Simulation summary

Al₂(CN₂)₃ (C2/m, #12)
functional: r2SCAN
atomic volume: 10.6 Å³/atom

Hf2Ir5Cu (I4/mmm)
functional: PBE
atomic volume: 15.4 Å³/atom